TeI4 (I41/amd), +2.25% uniaxial strain along [001], other dimensions held
functional: PET-MAD-S 1.6+D3(BJ) (machine-learned potential)
energy difference ΔE with respect to the unstrained lattice: 1.171 meV per atom
uniaxial stress (+ tensile, − compressive): 0.374 GPa

Si3Ge5 (R3m), +1.5% biaxial strain in the (0001) plane
functional: GGA-PBEsol
energy difference ΔE with respect to the unstrained lattice: 5.330 meV per atom
average in-plane stress (tensile positive): 2.655 GPa

Ta₈NiC₄S₈ (R3̄m), +1% biaxial strain in the (0001) plane
functional: PET-OMat-S (machine-learned potential)
energy difference ΔE with respect to the unstrained lattice: 2.827 meV per atom
average in-plane stress (tensile positive): 2.904 GPa

ZrO2 (Pca21), +3% biaxial strain in the (010) plane
functional: GGA-PBEsol
remark: doubtful: two programs disagree under PBEsol
energy difference ΔE with respect to the unstrained lattice: 21.18 meV per atom

fcc gold, -1.5% biaxial strain in the (111) plane
functional: r²SCAN
remark: doubtful
energy difference ΔE with respect to the unstrained lattice: 1.973 meV per atom

chalcopyrite silver indium sulfide, +2.25% biaxial strain in the (001) plane
functional: r²SCAN
energy difference ΔE with respect to the unstrained lattice: 3.068 meV per atom
average in-plane stress (tensile positive): 0.889 GPa

Hf₃Mn₂Pd (P4/mmm), -2% biaxial strain in the (110) plane
functional: SevenNet-0 (machine-learned potential)
energy difference ΔE with respect to the unstrained lattice: 7.492 meV per atom
average in-plane stress (tensile positive): -3.811 GPa

β-silicon nitride, -2.4% uniaxial strain along [0001]
functional: GGA-PBEsol
energy difference ΔE with respect to the unstrained lattice: 10.02 meV per atom
uniaxial stress (+ tensile, − compressive): -12.67 GPa

Pb5SnSe6 (P-3m1), +1% uniaxial strain along [0001]
functional: r²SCAN
energy difference ΔE with respect to the unstrained lattice: 0.439 meV per atom
uniaxial stress (+ tensile, − compressive): 0.503 GPa

stannite Cu2ZnGeS4 (I-42m), +3% uniaxial strain along [001], other dimensions held
functional: PET-OMat-S (machine-learned potential)
energy difference ΔE with respect to the unstrained lattice: 5.376 meV per atom
uniaxial stress (+ tensile, − compressive): 2.963 GPa

SiF4 (C2/c), -1% biaxial strain in the (001) plane
functional: rVV10
energy difference ΔE with respect to the unstrained lattice: 0.215 meV per atom
average in-plane stress (tensile positive): -0.250 GPa

AlBN₂ (P3m1), +0.75% biaxial strain in the (0001) plane
functional: GGA-PBEsol
energy difference ΔE with respect to the unstrained lattice: 1.478 meV per atom
average in-plane stress (tensile positive): 4.035 GPa

PuAl₃ (Pm3̄m), +4.5% biaxial strain in the (001) plane
functional: MACE-MPA-0 (machine-learned potential)
energy difference ΔE with respect to the unstrained lattice: 33.76 meV per atom
average in-plane stress (tensile positive): 5.559 GPa

V₇Cr₆ (R3̄m), +4.5% biaxial strain in the (0001) plane, other dimensions held
functional: MACE-MPA-0 (machine-learned potential)
energy difference ΔE with respect to the unstrained lattice: 57.09 meV per atom
average in-plane stress (tensile positive): 13.95 GPa

aluminum tetraoxycarbide (Cmc2₁), +2% biaxial strain in the (001) plane, other dimensions held
functional: HSE
remark: doubtful: two programs disagree under PBEsol
energy difference ΔE with respect to the unstrained lattice: 10.02 meV per atom

tetragonal bilayer strontium ruthenate, -2% biaxial strain in the (110) plane
functional: MACE-MPA-0 (machine-learned potential)
energy difference ΔE with respect to the unstrained lattice: 7.374 meV per atom
average in-plane stress (tensile positive): -4.469 GPa

CoNi₂InSb (P6̄m2), -1.5% uniaxial strain along [1-100]
functional: MACE-MPA-0 (machine-learned potential)
energy difference ΔE with respect to the unstrained lattice: 1.447 meV per atom
uniaxial stress (+ tensile, − compressive): -2.023 GPa

cadmium metaborate (I4/m), -1.2% uniaxial strain along [001]
functional: MACE-MPA-0 (machine-learned potential)
energy difference ΔE with respect to the unstrained lattice: 1.417 meV per atom
uniaxial stress (+ tensile, − compressive): -3.452 GPa

cadmium bromide, nanosheet, +2% uniaxial strain in its plane, at right angles to a shortest lattice vector
functional: GGA-PBEsol
energy difference ΔE with respect to the unstrained lattice: 1.277 meV per atom
uniaxial membrane stress (negative in compression): 0.495 N/m

silicon carbide (P3m1), +1.5% shear strain between [11-20] and [0001]
functional: Tersoff (force field)
energy difference ΔE with respect to the unstrained lattice: 1.161 meV per atom
shear stress: 2.394 GPa

MnCoCdSi (P4mm), +2.4% biaxial strain in the (100) plane
functional: PET-OMat-S (machine-learned potential)
energy difference ΔE with respect to the unstrained lattice: 10.42 meV per atom
average in-plane stress (tensile positive): 4.909 GPa

Sn9Si7 (P3m1), -0.75% biaxial strain in the (0001) plane
functional: GFN1-xTB (tight binding)
energy difference ΔE with respect to the unstrained lattice: 0.942 meV per atom
average in-plane stress (tensile positive): -0.526 GPa

Mn₂CoAl₃ (P4/mmm), -3% biaxial strain in the (001) plane
functional: PET-OMat-S (machine-learned potential)
energy difference ΔE with respect to the unstrained lattice: 19.77 meV per atom
average in-plane stress (tensile positive): -8.370 GPa

SbAs5S3Se6 (Cm), -3% uniaxial strain along [100]
functional: rev-vdW-DF2
energy difference ΔE with respect to the unstrained lattice: 5.980 meV per atom
uniaxial stress (+ tensile, − compressive): -2.717 GPa